Calculated properties

We ran PBEsol on Nb_Ti in TiSi2 (space group Fddd) (a < b < c) (remark: not checked against measurements) and found that its formation energy relative to that of Nb's most stable site (extreme Ti-rich limit, where a native defect costs no energy) is 0.00 eV, its formation energy relative to that of Nb's most stable site (extreme Si-rich limit, where a native defect costs no energy) is 0.00 eV and its formation energy relative to that of Nb's most stable site (chemical potentials midway between their two extremes) is 0.00 eV.
When Nb_Si in CoSi2 (space group Fm-3m) is calculated with r2SCAN (remark: not checked against measurements), the formation energy relative to that of Nb's most stable site (extreme Co-rich limit, where a native defect costs no energy) is 0.04 eV, the formation energy relative to that of Nb's most stable site (extreme Si-rich limit, where a native defect costs no energy) is 0.51 eV and the formation energy relative to that of Nb's most stable site (chemical potentials midway between their two extremes) is 0.28 eV.
We ran r2SCAN on Nb_Al in NiAl (space group Pm-3m) (remark: not checked against measurements) and found that its formation energy relative to that of Nb's most stable site (extreme Ni-rich limit, where a native defect costs no energy) is 0.00 eV, its formation energy relative to that of Nb's most stable site (extreme Al-rich limit, where a native defect costs no energy) is 0.00 eV and its formation energy relative to that of Nb's most stable site (chemical potentials midway between their two extremes) is 0.00 eV.